Computed values

Q: What does r2SCAN give for O on C's site next to O on C's site in C [Fd-3m] (charge -2, C2h symmetry, atom: the other of the defect's two O, with 2 C as neighbours)?
A: The C–O–C bond angle is 129 degrees.